DFT results

rhombohedral LaAlO$_3$, ($\mathrm{H_{i}}$–$\mathrm{V_{Al}}$) defect complex | HSE (remark: the host may rearrange around v_Al–H_i(0); a level of v_Al–H_i may be missing) | (0/2-) transition level above the valence band: 1.01 eV | (0/2-) transition level below the conduction band: 4.45 eV